Calculations on the (10-1) surface of Ca4Ru2O9 (space group P21/c) (ending in 3 O over CaRu2, from the bulk band edges) with r²SCAN yield an ionisation energy of 5.10 eV.
Calculations on a (0001)-oriented BaCa2V2O8 surface (space group No. 148) (Ca termination above 3 O, from the bulk band edges) with HSE yield an ionisation energy of 6.50 eV.
With HSE, we obtain for a (01-12)-oriented huntite-type holmium aluminum borate surface (O termination above HoBO (out of HoAlB2O2) and O, from the bulk band edges) (remark: 4f levels left out) an ionisation energy of 8.46 eV.
With HSE, we obtain for a (110)-oriented Sc2WO6 surface (space group No. 136) (O termination above 2 O, from the bulk band edges) an ionisation energy of 8.31 eV.
Calculations on a (110)-oriented B2CS surface (space group No. 122) (B termination above CS, from the bulk band edges) with r²SCAN yield an ionisation energy of 5.33 eV.
Calculations on the (010) surface of BaMg2Ti2O7 (space group Imm2) (ending in BaO over TiO2, from the bulk band edges) with HSE yield an ionisation energy of 4.07 eV.
With r²SCAN, we obtain for a (100)-oriented Ba4Hf3TiO12 surface (space group No. 38) (TiO2 termination above BaO, from the bulk band edges) an ionisation energy of 6.48 eV.
With r²SCAN+U, we obtain for a (021)-oriented LaCoB3O7 surface (space group No. 67) (BO3 termination above B, from the bulk band edges) an ionisation energy of 5.98 eV.
Calculations on a (110)-oriented chalcopyrite zinc silicon phosphide surface (space group No. 122) (ZnSiP2 termination above ZnSiP2, from the bulk band edges) with HSE yield an ionisation energy of 5.90 eV.
Calculations on a (100)-oriented Nb4O5 surface (space group No. 137) (NbO2 termination above Nb2O, from the bulk band edges) with r²SCAN yield an ionisation energy of 4.19 eV.
Calculations on a (01-12)-oriented CaFe2Ti2(PO4)6 surface (space group No. 146) (2 O (out of CaO3) termination above O, from the bulk band edges) with r²SCAN yield an ionisation energy of 8.33 eV.
With HSE, we obtain for a (110)-oriented cubic double perovskite Ba2CaMoO6 surface (2 O termination above Ba2CaMoO2, from the bulk band edges) an ionisation energy of 6.31 eV.